MnAlSr2O5F (space group Pmmm) was studied in MACE-MPA-0 (machine-learned potential) (remark: not the ground state), where its G_Hill equals 95.99 GPa, its isotropic Young's modulus in the Voigt–Reuss–Hill (VRH) scheme equals 231.9 GPa, its polycrystalline Poisson's ratio ν (Hill average) equals 0.208, its longitudinal sound velocity vl (polycrystalline) equals 7.124 km s⁻¹, its transverse sound velocity vt of the polycrystalline aggregate equals 4.326 km s⁻¹ and its θD from elastic constants equals 629.9 K.

Within GGA-PBE, FeMgO3 (space group R-3) (-1% equibiaxial strain in (0001)) is found to have a net spin moment of 0.40 μB/atom.

VTi6SiC4 (space group P-6m2) (+2% equibiaxial strain in (10-10)) was studied in GGA-PBEsol, where its c equals 18.51 Å, its ρ equals 4.688 g/cm³, its mean NN distance equals 2.202 Å, its minimum distance from V to its nearest neighbors equals 2.879 Å, its distance from vanadium to the furthest atom in its first coordination sphere equals 3.072 Å and its ε⊥ (normal to the (10-10) plane) equals -1.102 %.

Co3SrO4 (space group Pm-3m) was studied in PET-OMat-S (machine-learned potential), where its incompressibility equals 131 GPa.

InGaScAlO6 (space group Cm) was studied in GGA-PBE, where its average volume per atom equals 11.8 Å³ per atom.

MgRbHBr2 (space group Pmmm) was studied in GGA-PBEsol, where its average volume per atom equals 23.9 Å³ per atom.

Within HSEsol, rock-salt BaTe (space group Fm-3m) is found to have a theoretical band gap of 2.12 eV.

Within GGA-PBE, TaScBa2O6 (space group Pmm2) (ε = +3% along [100], all other strain components zero) is found to have a total energy per atom referenced to zero strain of 10.52 meV per atom and a σ (uniaxial, tension positive) of 7.599 GPa.